intermetallic Rh₂SnBi (Pmc2₁, #26) was studied in r²SCAN, where its permittivity at 633 nm (ε1) equals 1.2 and its permittivity at 633 nm (ε2) equals 21.

Within r²SCAN, intermetallic PdPt₄Au₂ (Cmmm, #65) is found to have a permittivity at 633 nm (ε1) of -17 and a permittivity at 633 nm (ε2) of 20.

cubic thallic oxide was studied in r²SCAN, where its permittivity at 633 nm (ε1) equals 6.1 and its permittivity at 633 nm (ε2) equals 3.0.

Within r²SCAN, La2IrPt3Ga4 (P-4m2) is found to have a permittivity at 633 nm (ε1) of -1.9 and a permittivity at 633 nm (ε2) of 16.

Within r²SCAN, intermetallic Mg₂In₆Sn (C2/m, #12) is found to have a permittivity at 633 nm (ε1) of -36 and a permittivity at 633 nm (ε2) of 21.

Within r²SCAN, intermetallic Cu₂Zn₂Ga (C2/m, #12) is found to have a permittivity at 633 nm (ε1) of -20 and a permittivity at 633 nm (ε2) of 21.

Within r²SCAN, Hf2ZnB2 (Cmmm) is found to have a permittivity at 633 nm (ε1) of 7.1 and a permittivity at 633 nm (ε2) of 15.

Within r2SCAN+rVV10, CaBiAuSe3 (P21/m) is found to have a permittivity at 633 nm (ε1) of 14 and a permittivity at 633 nm (ε2) of 5.6.

NiAs-type titanium(II) sulfide was studied in r²SCAN, where its permittivity at 633 nm (ε1) equals -4.0 and its permittivity at 633 nm (ε2) equals 18.

Within r²SCAN, PdPt3 (Cmmm) is found to have a permittivity at 633 nm (ε1) of -25 and a permittivity at 633 nm (ε2) of 21.

Within r²SCAN, ReB2-type tungsten diboride is found to have a permittivity at 633 nm (ε1) of 9.7 and a permittivity at 633 nm (ε2) of 29.

intermetallic Ca₂GaBi₂ (Cmc2₁, #36) was studied in r2SCAN+rVV10, where its permittivity at 633 nm (ε1) equals 14 and its permittivity at 633 nm (ε2) equals 19.